Computed values

With PBEsol on r²SCAN+rVV10 geometries, we obtain for a freestanding (001)-oriented antipolar Pbca ZrO2 thin film with a thickness of 6 cation layers (orientation given for a 10.1 × 5.3 × 5.1 Å bulk cell, each surface carrying 2 adsorbed H2O per 53 Å²) (remark: not checked against measurements; sensitive to the arrangement of H) a magnitude of the vacuum-level offset between the two faces of 0.00 eV.
With r²SCAN on r²SCAN+rVV10 geometries, we obtain for a free-standing (010) film of 6 cation layers cut from monoclinic (P21/c) Hf0.5Zr0.5O2 (Hf and Zr in alternate planes, with 1 HCl taken up on each face per 27 Å² cell) (remark: not checked against measurements; sensitive to the arrangement of H) a magnitude of the vacuum-level offset between the two faces of 0.04 eV.
Calculations on a T-phase (P42/nmc) HfO2 (100) film with 8 layers of metal ions and vacuum on both sides (orientation given for a 3.6 × 3.6 × 5.2 Å bulk cell, each surface carrying 3 adsorbed HF per 37 Å²) with r²SCAN+rVV10 (remark: not checked against measurements; it may have no barrier to the lower form; sensitive to the arrangement of H; only metastable) yield a magnitude of the vacuum-level offset between the two faces of 0.00 eV.
Calculations on an unsupported (110) slab of rutile TiO2 (space group P42/mnm) containing 4 cation layers (2×1 supercell, 4 HF adsorbed on each surface per 38 Å² cell) with r²SCAN+rVV10 (remark: not checked against measurements; some molecules are loosely bound and turn easily; sensitive to the arrangement of H) yield a magnitude of the vacuum-level offset between the two faces of 0.00 eV and a change in ionization potential relative to the bare film (from the bulk VBM, averaged over both surfaces) of 0.77 eV.